Task: estimate the r²SCAN result for tetragonal EuGd4N5 (space group I4/mmm).
Answer: mean atomic volume 15 Å³/atom

Q: What does r²SCAN give for orthorhombic VPd4Cu (space group Pmmm)?
A: The single-crystal elastic constant C11 is 287 GPa, the single-crystal elastic constant C12 is 137 GPa, the single-crystal elastic constant C13 is 96.9 GPa, the single-crystal elastic constant C22 is 236 GPa, the single-crystal elastic constant C23 is 169 GPa and the single-crystal elastic constant C33 is 267 GPa.